Relaxed structures from a DFT study of Cr on Si's site at the Lomer edge dislocation in Si (Fd-3m)

They can include metastable forms and reference structures, such as a clean host or a free molecule. Learned potentials proposed many of the starting structures, and made any amorphous part.

The defect in the dipole's cell (CrSi559, charge -2, net moment 3.9 μB), relaxed in r2SCAN:
560
Lattice="19.118 -19.3038 -1.9265 19.1181 19.3038 1.9234 0 0 15.3992" pbc="T T T"
Si 19.192 -17.245 -0.002
Si 21.21 -15.864 -0.002
Si 17.38 -15.84 -0.003
Si 15.893 -11.675 -0.002
Si 19.627 -11.735 -0.003
Si 23.469 -11.729 -0.003
Si 12.12 -11.56 -0.003
Si 25.45 -10.364 -0.003
Si 14.044 -10.294 -0.002
Si 17.783 -10.312 -0.002
Si 21.552 -10.341 -0.004
Si 8.277 -6.471 0
Si 12.12 -6.47 -0.001
Si 15.834 -6.302 -0.002
Si 19.548 -6.178 -0.005
Si 23.409 -6.152 -0.005
Si 27.359 -6.033 -0.004
Si 31.283 -6.046 -0.002
Si 10.198 -5.236 0
Si 6.494 -5.021 0
Si 13.903 -5.019 0
Si 17.59 -4.808 -0.005
Si 21.412 -4.784 -0.005
Si 25.305 -4.726 -0.004
Si 33.34 -4.74 -0.002
Si 29.335 -4.584 -0.003
Si 9.009 -1.241 0
Si 11.392 -1.24 0.002
Si 5.411 -0.762 0.001
Si 14.988 -0.759 -0.003
Si 26.806 -0.755 0
Si 1.539 -0.706 0.001
Si 18.87 -0.681 -0.003
Si 35.901 -0.664 -0.003
Si 22.838 -0.481 -0.004
Si 31.952 -0.549 -0.003
Si 18.846 -18.59 1.924
Si 17.574 -14.483 1.922
Si 21.392 -14.492 1.923
Si 19.527 -13.103 1.922
Si 23.394 -13.132 1.922
Si 15.822 -12.988 1.924
Si 10.194 -9.013 1.923
Si 14.051 -9.008 1.923
Si 17.789 -8.973 1.922
Si 21.557 -8.947 1.919
Si 25.451 -8.928 1.921
Si 29.313 -8.927 1.924
Si 8.262 -7.746 1.925
Si 12.125 -7.746 1.924
Si 15.895 -7.618 1.923
Si 19.636 -7.55 1.918
Si 23.475 -7.56 1.918
Si 27.381 -7.481 1.922
Si 10.201 -3.99 1.925
Si 6.588 -3.718 1.925
Si 13.816 -3.716 1.925
Si 17.41 -3.447 1.917
Si 21.26 -3.389 1.903
Si 25.195 -3.329 1.923
Si 33.471 -3.341 1.924
Si 8.511 -2.475 1.925
Si 11.89 -2.475 1.926
Si 4.989 -2.097 1.926
Si 15.417 -2.094 1.921
Si 19.221 -2.037 1.915
Si 23.108 -1.957 1.879
Si 27.164 -1.97 1.95
Si 35.573 -2.02 1.923
Si 31.576 -1.903 1.926
Si 7.938 1.898 1.925
Si 12.445 1.898 1.926
Si 3.935 2.025 1.925
Si 16.436 2.029 1.926
Si 20.282 2.075 1.921
Si 23.946 2.113 1.865
Si 34.508 2.102 1.92
Si 27.583 2.432 1.892
Si 30.986 2.485 1.922
Si 10.193 3.112 1.927
Si 6.042 3.345 1.924
Si 14.337 3.347 1.929
Si 18.272 3.447 1.93
Si 22.054 3.524 1.95
Si 25.633 3.662 1.901
Si 32.911 3.727 1.924
Si 29.266 3.967 1.91
Si 8.255 7.486 1.925
Si 12.127 7.485 1.927
Si 16.031 7.574 1.928
Si 19.865 7.579 1.93
Si 23.608 7.622 1.922
Si 27.373 7.741 1.92
Si 10.194 8.928 1.926
Si 14.056 8.935 1.927
Si 17.945 8.968 1.929
Si 21.72 8.987 1.925
Si 25.452 9.009 1.923
Si 29.305 9.008 1.922
Si 23.683 12.996 1.924
Si 16.112 13.14 1.926
Si 19.978 13.111 1.925
Si 18.115 14.5 1.925
Si 21.93 14.49 1.925
Si 29.36 -3.161 1.957
Si 19.195 -17.245 3.848
Si 21.212 -15.864 3.848
Si 17.384 -15.839 3.848
Si 15.893 -11.675 3.848
Si 19.627 -11.734 3.846
Si 23.469 -11.729 3.846
Si 12.119 -11.563 3.844
Si 25.449 -10.365 3.846
Si 14.043 -10.296 3.846
Si 17.783 -10.311 3.847
Si 21.552 -10.34 3.844
Si 8.277 -6.471 3.85
Si 12.119 -6.471 3.849
Si 15.835 -6.302 3.847
Si 19.55 -6.175 3.837
Si 23.402 -6.159 3.843
Si 27.356 -6.04 3.849
Si 10.198 -5.236 3.85
Si 6.494 -5.02 3.85
Si 13.903 -5.02 3.849
Si 17.59 -4.807 3.842
Si 21.415 -4.777 3.83
Si 25.297 -4.737 3.84
Si 33.339 -4.739 3.85
Si 9.008 -1.241 3.85
Si 14.986 -0.762 3.846
Si 18.855 -0.702 3.844
Si 22.727 -0.663 3.836
Si 35.9 -0.663 3.847
Si 26.664 -0.558 3.818
Si 31.956 -0.542 3.846
Si 20.661 0.723 3.84
Si 24.514 0.789 3.796
Si 34.09 0.768 3.846
Si 28.108 1.239 3.839
Si 30.492 1.245 3.843
Si 6.168 4.744 3.849
Si 25.598 4.995 3.823
Si 33.012 5.027 3.848
Si 29.295 5.223 3.834
Si 23.678 6.305 3.845
Si 27.374 6.458 3.84
Si 31.217 6.462 3.841
Si 21.723 10.323 3.85
Si 25.457 10.294 3.848
Si 23.614 11.683 3.849
Si 22.121 15.847 3.85
Si 18.296 15.871 3.85
Si 20.311 17.253 3.849
Si 31.289 -6.057 3.862
Si 29.341 -4.608 3.866
Si 11.391 -1.24 3.852
Si 5.411 -0.762 3.851
Si 1.539 -0.706 3.85
Si 7.547 0.547 3.85
Si 12.849 0.55 3.85
Si 3.602 0.671 3.85
Si 16.79 0.677 3.85
Si 10.191 4.575 3.851
Si 14.212 4.744 3.854
Si 18.1 4.815 3.855
Si 21.892 4.853 3.871
Si 8.231 6.039 3.85
Si 12.154 6.038 3.853
Si 16.103 6.173 3.855
Si 19.95 6.223 3.864
Si 14.058 10.368 3.853
Si 17.951 10.355 3.854
Si 16.035 11.74 3.852
Si 19.879 11.745 3.851
Si 12.137 11.815 3.853
Si 18.846 -18.59 5.773
Si 17.576 -14.482 5.773
Si 21.392 -14.492 5.773
Si 19.528 -13.102 5.772
Si 23.395 -13.132 5.771
Si 15.822 -12.989 5.774
Si 10.192 -9.018 5.774
Si 14.049 -9.011 5.773
Si 17.789 -8.972 5.77
Si 21.554 -8.949 5.769
Si 25.448 -8.93 5.771
Si 29.312 -8.928 5.775
Si 8.264 -7.746 5.775
Si 12.124 -7.749 5.774
Si 15.893 -7.619 5.772
Si 23.472 -7.562 5.769
Si 19.636 -7.548 5.765
Si 27.378 -7.484 5.773
Si 10.198 -3.99 5.775
Si 6.587 -3.718 5.775
Si 13.812 -3.717 5.774
Si 17.399 -3.453 5.768
Si 21.223 -3.425 5.766
Si 25.162 -3.34 5.765
Si 33.46 -3.338 5.773
Si 29.31 -3.115 5.769
Si 8.51 -2.475 5.775
Si 11.887 -2.475 5.776
Si 4.987 -2.096 5.776
Si 15.412 -2.095 5.772
Si 19.208 -2.045 5.77
Si 23.063 -2.009 5.766
Si 35.567 -2.017 5.772
Si 27.052 -1.888 5.762
Si 31.563 -1.893 5.771
Si 7.94 1.898 5.775
Si 12.45 1.898 5.776
Si 3.936 2.025 5.775
Si 16.449 2.026 5.776
Si 20.305 2.057 5.771
Si 24.101 2.094 5.755
Si 34.516 2.102 5.771
Si 27.613 2.473 5.766
Si 30.993 2.477 5.769
Si 10.196 3.112 5.776
Si 6.043 3.344 5.774
Si 14.345 3.345 5.779
Si 18.291 3.44 5.777
Si 22.113 3.466 5.771
Si 25.692 3.721 5.767
Si 32.916 3.724 5.771
Si 29.302 3.989 5.769
Si 8.256 7.486 5.774
Si 12.128 7.484 5.777
Si 16.033 7.573 5.779
Si 19.866 7.58 5.785
Si 23.614 7.621 5.77
Si 27.373 7.737 5.766
Si 10.194 8.927 5.776
Si 14.056 8.934 5.778
Si 17.945 8.969 5.782
Si 21.724 8.985 5.774
Si 25.455 9.01 5.773
Si 29.305 9.006 5.769
Si 23.684 12.997 5.774
Si 16.111 13.142 5.776
Si 19.978 13.112 5.776
Si 18.114 14.5 5.775
Si 21.93 14.49 5.774
Si 19.195 -17.245 7.699
Si 21.212 -15.863 7.698
Si 17.385 -15.839 7.698
Si 15.895 -11.672 7.698
Si 19.627 -11.734 7.697
Si 23.468 -11.73 7.696
Si 12.119 -11.563 7.703
Si 25.448 -10.366 7.697
Si 14.044 -10.295 7.7
Si 17.785 -10.307 7.697
Si 21.551 -10.34 7.695
Si 8.276 -6.471 7.7
Si 12.118 -6.471 7.699
Si 15.831 -6.305 7.697
Si 19.539 -6.186 7.694
Si 23.398 -6.161 7.694
Si 27.349 -6.034 7.695
Si 31.274 -6.037 7.697
Si 10.197 -5.237 7.7
Si 6.493 -5.021 7.7
Si 13.901 -5.02 7.699
Si 17.586 -4.81 7.695
Si 21.402 -4.795 7.695
Si 25.29 -4.733 7.695
Si 33.334 -4.736 7.698
Si 29.313 -4.571 7.697
Si 9.008 -1.241 7.7
Si 11.391 -1.24 7.701
Si 5.411 -0.762 7.701
Si 14.986 -0.762 7.697
Si 1.539 -0.706 7.7
Si 18.853 -0.706 7.697
Si 22.723 -0.666 7.695
Si 35.9 -0.663 7.697
Si 26.657 -0.549 7.696
Si 31.955 -0.542 7.697
Si 7.547 0.547 7.7
Si 12.85 0.549 7.701
Si 3.603 0.671 7.7
Si 16.791 0.676 7.702
Si 20.661 0.717 7.699
Si 24.525 0.774 7.697
Si 34.091 0.769 7.696
Si 28.111 1.244 7.696
Si 30.495 1.247 7.697
Si 10.193 4.574 7.701
Si 6.169 4.743 7.699
Si 14.216 4.742 7.703
Si 18.109 4.808 7.702
Si 21.925 4.816 7.699
Si 25.602 5.02 7.697
Si 33.012 5.025 7.697
Si 29.305 5.234 7.697
Si 8.232 6.038 7.7
Si 12.156 6.037 7.702
Si 16.11 6.168 7.702
Si 19.972 6.2 7.701
Si 23.677 6.311 7.698
Si 27.385 6.469 7.697
Si 31.225 6.471 7.697
Si 21.727 10.321 7.699
Si 25.459 10.295 7.698
Si 14.06 10.364 7.706
Si 17.948 10.361 7.701
Si 16.032 11.743 7.701
Si 19.881 11.743 7.7
Si 23.615 11.684 7.698
Si 12.139 11.809 7.708
Si 22.118 15.847 7.699
Si 18.291 15.873 7.699
Si 20.308 17.254 7.699
Si 18.846 -18.59 9.623
Si 17.574 -14.482 9.623
Si 21.391 -14.492 9.623
Si 19.527 -13.103 9.623
Si 23.394 -13.132 9.622
Si 15.822 -12.987 9.622
Si 10.193 -9.013 9.625
Si 14.051 -9.007 9.624
Si 17.79 -8.971 9.625
Si 21.554 -8.949 9.62
Si 25.448 -8.93 9.621
Si 29.312 -8.928 9.62
Si 8.262 -7.746 9.625
Si 12.125 -7.746 9.624
Si 15.895 -7.617 9.624
Si 23.472 -7.561 9.621
Si 19.636 -7.547 9.625
Si 27.378 -7.483 9.62
Si 10.198 -3.99 9.625
Si 6.587 -3.718 9.625
Si 13.812 -3.717 9.624
Si 17.399 -3.453 9.62
Si 21.223 -3.425 9.621
Si 25.163 -3.34 9.622
Si 33.46 -3.338 9.623
Si 29.31 -3.115 9.624
Si 8.509 -2.475 9.625
Si 11.887 -2.475 9.626
Si 4.987 -2.096 9.626
Si 15.412 -2.095 9.623
Si 19.208 -2.045 9.625
Si 23.063 -2.01 9.626
Si 35.567 -2.018 9.622
Si 27.052 -1.888 9.632
Si 31.563 -1.893 9.622
Si 7.94 1.898 9.625
Si 12.45 1.898 9.626
Si 3.936 2.025 9.625
Si 16.448 2.027 9.627
Si 20.305 2.057 9.626
Si 24.101 2.095 9.638
Si 34.516 2.103 9.621
Si 27.613 2.474 9.625
Si 30.993 2.477 9.625
Si 10.196 3.112 9.626
Si 6.043 3.345 9.624
Si 14.345 3.345 9.629
Si 18.291 3.44 9.628
Si 22.113 3.466 9.628
Si 25.692 3.722 9.628
Si 32.916 3.724 9.623
Si 29.301 3.99 9.625
Si 8.255 7.485 9.624
Si 12.128 7.482 9.626
Si 16.036 7.569 9.626
Si 19.866 7.58 9.615
Si 23.615 7.621 9.626
Si 27.374 7.738 9.627
Si 10.194 8.925 9.625
Si 14.061 8.927 9.626
Si 17.946 8.969 9.62
Si 21.724 8.985 9.625
Si 25.456 9.01 9.622
Si 29.306 9.007 9.624
Si 23.683 12.997 9.623
Si 16.107 13.144 9.625
Si 19.976 13.112 9.624
Si 18.112 14.501 9.624
Si 21.929 14.49 9.624
Si 19.192 -17.245 11.548
Si 21.21 -15.864 11.547
Si 17.379 -15.84 11.548
Si 15.893 -11.675 11.548
Si 19.627 -11.734 11.547
Si 23.469 -11.729 11.546
Si 12.12 -11.56 11.55
Si 25.449 -10.364 11.547
Si 14.044 -10.294 11.549
Si 17.783 -10.311 11.548
Si 21.552 -10.34 11.546
Si 8.277 -6.471 11.55
Si 12.12 -6.47 11.549
Si 15.835 -6.301 11.549
Si 23.402 -6.158 11.545
Si 31.29 -6.057 11.535
Si 27.356 -6.039 11.543
Si 10.197 -5.236 11.55
Si 6.494 -5.021 11.549
Si 13.903 -5.019 11.55
Si 17.59 -4.806 11.548
Si 25.296 -4.736 11.55
Si 33.34 -4.741 11.545
Si 29.341 -4.606 11.528
Si 9.008 -1.241 11.55
Si 14.985 -0.761 11.547
Si 18.854 -0.701 11.55
Si 35.9 -0.663 11.547
Si 31.956 -0.542 11.547
Si 3.602 0.671 11.55
Si 34.09 0.768 11.546
Si 6.168 4.743 11.549
Si 18.1 4.814 11.549
Si 21.89 4.855 11.527
Si 33.013 5.029 11.546
Si 19.949 6.224 11.537
Si 21.724 10.323 11.548
Si 25.457 10.294 11.548
Si 14.061 10.364 11.545
Si 17.951 10.355 11.548
Si 16.035 11.739 11.548
Si 19.879 11.744 11.548
Si 23.614 11.683 11.548
Si 12.139 11.809 11.541
Si 22.118 15.847 11.549
Si 18.291 15.872 11.549
Si 20.308 17.254 11.548
Si 19.55 -6.174 11.551
Si 21.414 -4.775 11.56
Si 11.391 -1.24 11.551
Si 5.411 -0.762 11.55
Si 1.539 -0.706 11.55
Si 22.726 -0.663 11.554
Si 26.663 -0.556 11.575
Si 7.547 0.546 11.55
Si 12.849 0.55 11.552
Si 16.789 0.678 11.554
Si 20.66 0.724 11.558
Si 24.512 0.791 11.597
Si 28.108 1.24 11.552
Si 30.492 1.245 11.551
Si 10.191 4.574 11.551
Si 14.212 4.743 11.553
Si 25.598 4.997 11.572
Si 29.294 5.223 11.559
Si 8.23 6.038 11.55
Si 12.154 6.037 11.552
Si 16.104 6.171 11.552
Si 23.678 6.305 11.551
Si 27.374 6.46 11.553
Si 31.217 6.462 11.552
Si 29.36 -3.159 13.437
Si 27.163 -1.966 13.446
Si 22.051 3.526 13.448
Si 18.846 -18.591 13.473
Si 17.574 -14.483 13.472
Si 21.391 -14.492 13.472
Si 19.527 -13.103 13.472
Si 23.394 -13.132 13.471
Si 15.82 -12.989 13.473
Si 10.193 -9.013 13.474
Si 14.051 -9.007 13.473
Si 17.789 -8.973 13.473
Si 21.556 -8.947 13.471
Si 25.451 -8.928 13.471
Si 29.313 -8.927 13.472
Si 8.262 -7.747 13.474
Si 12.125 -7.746 13.474
Si 15.895 -7.618 13.473
Si 23.475 -7.559 13.472
Si 19.636 -7.55 13.472
Si 27.381 -7.481 13.472
Si 10.2 -3.99 13.475
Si 6.588 -3.719 13.475
Si 13.816 -3.715 13.475
Si 17.41 -3.446 13.472
Si 21.26 -3.387 13.486
Si 25.195 -3.327 13.467
Si 33.472 -3.342 13.471
Si 8.511 -2.475 13.475
Si 11.89 -2.475 13.476
Si 4.989 -2.097 13.475
Si 15.417 -2.093 13.473
Si 19.22 -2.036 13.479
Si 23.107 -1.954 13.514
Si 35.573 -2.02 13.471
Si 31.577 -1.904 13.467
Si 7.938 1.898 13.475
Si 12.445 1.898 13.475
Si 3.935 2.025 13.475
Si 16.435 2.03 13.476
Si 20.279 2.075 13.476
Si 23.943 2.117 13.525
Si 34.508 2.101 13.472
Si 27.581 2.43 13.5
Si 30.986 2.486 13.472
Si 10.192 3.112 13.476
Si 6.041 3.345 13.474
Si 14.337 3.347 13.479
Si 18.271 3.447 13.476
Si 25.633 3.664 13.492
Si 32.911 3.727 13.469
Si 29.264 3.966 13.483
Si 8.255 7.486 13.474
Si 12.127 7.484 13.475
Si 16.032 7.573 13.476
Si 19.865 7.579 13.471
Si 23.608 7.622 13.474
Si 27.373 7.741 13.474
Si 10.194 8.928 13.474
Si 14.056 8.934 13.474
Si 17.945 8.968 13.474
Si 21.72 8.987 13.473
Si 25.452 9.009 13.473
Si 29.305 9.008 13.473
Si 23.683 12.996 13.473
Si 16.113 13.139 13.473
Si 19.978 13.111 13.474
Si 18.114 14.5 13.474
Si 21.93 14.49 13.474
Si 7.547 0.546 15.4
Si 12.849 0.55 15.401
Si 3.603 0.671 15.4
Si 16.792 0.68 15.401
Si 20.683 0.741 15.398
Cr 24.828 0.831 15.392
Si 34.087 0.763 15.396
Si 28.118 1.144 15.396
Si 30.507 1.253 15.396
Si 10.19 4.575 15.4
Si 6.167 4.744 15.399
Si 14.21 4.745 15.403
Si 18.097 4.816 15.401
Si 21.89 4.846 15.399
Si 25.591 5.004 15.397
Si 33.01 5.026 15.396
Si 29.295 5.23 15.396
Si 8.23 6.039 15.4
Si 12.152 6.039 15.402
Si 16.101 6.174 15.403
Si 19.951 6.22 15.401
Si 23.67 6.307 15.398
Si 27.371 6.461 15.397
Si 31.218 6.465 15.396
Si 21.723 10.322 15.399
Si 25.456 10.294 15.398
Si 14.059 10.367 15.4
Si 17.951 10.355 15.401
Si 16.035 11.739 15.4
Si 19.879 11.744 15.399
Si 23.613 11.683 15.398
Si 12.137 11.814 15.398
Si 22.12 15.846 15.399
Si 18.296 15.871 15.399
Si 20.311 17.253 15.398
